{"compound": "atomic O on the Ru(10-11) surface", "system": "1.5 O atoms/nm², most stable site", "method": "rev-vdW-DF2", "lowest of the three O normal-mode frequencies in a rigid host [cm-1]": 298, "O vib. freq. (fixed host, 2nd highest of 3 modes) [cm-1]": 325, "largest of the three oxygen vibration frequencies in the rigid-lattice approximation [cm-1]": 535}
{"compound": "the transition state for diffusion of O into the stepped Ir(211) surface", "system": "the most weakly bound atom of an adsorbed layer of 15.1 O atoms/nm² (11 per cell), with the others left on the surface, between its most stable site up to 2.15 Å deep and that 2.15 to 4.3 Å deep", "method": "rev-vdW-DF2", "ν⊥(O) (lower of two modes perpendicular to the path, fixed host) [cm-1]": 301, "higher of the two O vibrational frequencies perpendicular to the path (host atoms fixed) [cm-1]": 498}